DFT results

## 4H-silicon carbide [P6_3mc, hexagonal], F substituting for C paired with a missing Si atom, on a hexagonal C lattice site and a quasi-cubic Si lattice site, total spin moment 1 μB in the 0 charge state and 0 μB in the -1 charge state
HISS results
remark: from an extrapolated curve; such barriers missed their lab check, and real ones can be far lower
classical hole-capture energy barrier from the crossing of the configuration-coordinate curves, initial charge -1: 2.46 eV

## amorphous mixed oxide of indium, gallium and zinc in the atomic proportions 1:1:2, O atom (bonded to 2 In and 1 Zn; 2.58 Å from the defect) at an O vacancy holding two H (charge 0; as two H on metals; the missing O was bonded to 2 In and 2 Zn; nearest metals Zn at 1.8 Å, In at 2.2 Å, In at 2.4 Å, Zn at 3.0 Å and Ga at 3.4 Å)
LAK on r2SCAN geometries results
remark: such values missed their lab check; a learned potential made the glass
oxygen-17 quadrupolar coupling C_Q: 4.42 MHz

## alpha-quartz silica [P3_221, trigonal], Sn substituting for Si paired with the Li interstitial, charge +1, atom: O with 1 Si at 1.63 Å, 1 Li at 1.96 Å and 1 Sn at 1.96 Å, 2.0 Å from the defect
PBEsol ΔSCF on r2SCAN geometries results
remark: such values missed their lab check
ΔBE(O 1s) vs. defect-free bulk: 0.74 eV

## diamond cubic Si [Fd-3m], As on Si's site next to Zn on Si's site, charge 0, spin 1/2, about Cs symmetry
HSE06 hybrid DFT results
net unpaired spin on all arsenic atoms combined: 0.00 electrons
net unpaired spin on all silicon atoms combined: 0.87 electrons
net unpaired spin on all zinc atoms combined: 0.12 electrons

## amorphous In-Ga-Zn oxide (In:Ga:Zn = 5:1:6), In atom (with a share of the trapped electrons; neighbours O at 2.12, 2.14 and 2.25 Å; nearest metal In at 2.98 Å; 2.99 Å from the defect) at an O vacancy holding one H (charge -1; as H on metal; the missing O was bonded to 1 In, 1 Ga and 1 Zn; nearest metals Ga at 1.8 Å, Zn at 2.1 Å, In at 2.7 Å, In at 3.0 Å and Zn at 3.0 Å)
r2SCAN ΔSCF results
remark: not checked against measurements; a learned potential made the glass; it may ionize in a larger cell; metals trap two of the electrons, and in HSE06 such forms are almost never as stable as charge +1; includes a lasting rearrangement of the glass; without the cell's charged background, about 0.2 eV higher per unit of positive charge
In 3d core-level shift (CLS) from the mean In binding energy in the pristine film: -0.33 eV

## palladium monosilicide [Pnma, orthorhombic], Pd-rich by 0.2 at.%
PBEsol + transition-state theory with r2SCAN vibrations results
remark: the same calculation in r2SCAN missed its lab check on diffusion in compounds; a lower path may exist
Ea of the formula-unit net-transport diffusivity (not tracer) at 300 °C, ∥ a: 1.54 eV
log10 Da of whole formula units (Da in cm²/s, net transport along a, not tracer) at 100 °C: -26.0
log10 Da of whole formula units (Da in cm²/s, net transport along a, not tracer) at 300 °C: -18.7
log10 Da of whole formula units (Da in cm²/s, net transport along a, not tracer) at 400 °C: -16.7

## the aqueous cleavage of the Sb-O bond of Sb(OH)2-OSb(OH)2 (a cluster model of the native oxide of a III-V compound of Sb) by HF2⁻, 3 further explicit waters, etchant at 1 mol/L, associative path
r2SCAN-D4/SMD//B3LYP-D4 results
remark: this method missed its lab check
Gibbs free energy of the reactant complex relative to the separated reactants at 25 °C: 3.8 kJ/mol
Gibbs energy of activation for TS1 measured from the separated reactants (Sb-F formation and H transfer, 25 °C): 23.7 kJ/mol
G_rel of the 1st intermediate (adduct, T = 25 °C, referenced to separated reactants): 13.6 kJ/mol
G(TS2, 2 H transfers) − G(separated reactants) at 25 °C: 16.6 kJ/mol
ΔG(IM2) relative to isolated reactants (adduct, T = 25 °C): 5.8 kJ/mol
Gibbs energy ΔG of the post-reactive complex relative to the reactants at infinite separation (25 °C): -15.9 kJ/mol

## (001) face of bare monoclinic WO3, ordered monolayer of the alcohol C8H18O (R-OH → RO* + H*, R = octyl, H* on a surface anion), surface density 3.69 molecules per nm², 2 in each cell
rev-vdW-DF2 results
remark: not checked against measurements; protons moved, so the layer isn't quite the equation's product
reaction energy per molecule relative to the uncoated surface and gas-phase molecules (negative = favorable): -1.78 eV
energy change per unit area on reaction of the gas with the uncoated surface (negative if energy is released): -6.6 eV/nm²

## monoclinic hafnium oxide, Ru interstitial, spin-polarized, total moment 2 μB at charge state +2 and 1 μB at charge state +1
HISS results
remark: the spin is unsure; such values missed their lab check
Eem for electron capture at q = +2 (vertical, if radiative): 2.32 eV
vertical optical ionization energy, electron to the conduction band, initial charge state +1: 4.18 eV

## the reaction Ni(CH3N(CH3)CH2C(CH3)O)(dmap)* → Ni(dmap)* + CH3N(CH3)CH2C(CH3)O* on Al/Ni-terminated NiAl(110), dmap: 1-dimethylamino-2-propoxide
RPBE//rev-vdW-DF2 results
remark: this method puts whole depositions too far uphill
reaction energy at infinite separation of the adsorbed species: -0.40 eV

## Sc-doped wurtzite GaN with Sc on 8.33% of cation sites, (0001) film, biaxial strain ε = -2%, one quasi-random cation arrangement in a Ga44Sc4N48 cell
r2SCAN meta-GGA results
remark: not checked against measurements
a: 3.148 Å
cell parameter c: 5.261 Å

## aluminum nitride [P6_3mc, hexagonal], ordered alloy with scandium at a site fraction x = 1/2 on the aluminum sublattice, B4 parent lattice, cell formula AlScN2, cell symmetry P3m1, total charge 0, complete (0001) planes of Sc, [0001] tensile test under uniaxial stress conditions
r2SCAN meta-GGA results
relative change in volume ΔV/V0 under 15% tensile strain: 7.8 %
relative change in volume ΔV/V0 under 17.5% tensile strain: 9.8 %
relative change in volume ΔV/V0 under 20% tensile strain: 12.1 %
relative change in volume ΔV/V0 under 22.5% tensile strain: 14.5 %